Computed values

compound, system, method, remark, result
an O vacancy with added N near the interface of amorphous SiO2 on amorphous InGaZnO4 (model 2), 1.2 Å into the amorphous InGaZnO4 from interface 1, HSE, one site in one model; the defect moves or rebonds away from this site; a nearby site is lower; a lower structure may be missing; an unsure charge correction; not checked against measurements, binding energy (positive if bound) relative to a free N atom (Fermi level at the VBM of amorphous InGaZnO4) 2.69 eV
N-decorated O vacancy near the interface of amorphous Al₂O₃ on amorphous InGaZnO₄, "depth in a-Al₂O₃ = 2.0 Å, relative to interface 1", HISS, one site in one model; a lower structure may be missing; includes a wider rearrangement of the stack; not checked against measurements, binding energy (positive if bound) relative to a free N atom (charge +2 before and after) 2.59 eV; binding energy (positive if bound) relative to a free N atom (Fermi level at the VBM of amorphous InGaZnO4) 4.61 eV; binding energy (positive if bound) relative to a free N atom (Fermi level at mid-gap of amorphous InGaZnO4) 2.83 eV; binding energy (positive if bound) relative to a free N atom (Fermi level at the CBM of amorphous InGaZnO4) 6.27 eV